Computed values

With r²SCAN, we obtain for the recoil ejection of H from the surface of silicon (100) (clean p(2×2) asymmetric-dimer starting surface, HCl uptake 0.8 nm⁻²) (outward normal impulse on the hydrogen atom, bound to 1 surface silicon atom and recessed 0.49 Å from the highest atom, 1.18 nm² simulation cell at 0 K) (remark: Bader's method divides the host's own bonds unreliably) a mean Bader charge of the Si bonded to it (before the kick) of 0.76 e.